Simulation summary

Q: What does r2SCAN meta-GGA give for rhombohedral Al3La2Os (space group R-3m)?
A: The total magnetic moment per atom is 0.00 Bohr magnetons per atom.

Q: What does r2SCAN+rVV10 give for Li2HfBr6 (space group C2/m)?
A: The total magnetic moment per atom is 0.00 Bohr magnetons per atom.

Q: What does r2SCAN meta-GGA give for orthorhombic CrN3Rb3 (space group Cmcm)?
A: The total magnetic moment per atom is 0.00 Bohr magnetons per atom.

Task: estimate the DFT-LDA result for cubic PtSnZn (space group F-43m).
Answer: total magnetic moment per atom 0.00 Bohr magnetons per atom

Q: What does r2SCAN+D4 give for orthorhombic BrIN2Zr2 (space group Pmm2)?
A: The total magnetic moment per atom is 0.00 Bohr magnetons per atom.

Task: estimate the r2SCAN meta-GGA result for Li2Ge2VB3O12 (space group I-4).
Answer: total magnetic moment per atom 0.00 Bohr magnetons per atom

Task: estimate the r2SCAN+rVV10 result for trigonal O7Se2Ti (space group P3).
Answer: total magnetic moment per atom 0.00 Bohr magnetons per atom

Task: estimate the r2SCAN meta-GGA result for rhombohedral Ag2NbO6Ta (space group R3).
Answer: total magnetic moment per atom 0.00 Bohr magnetons per atom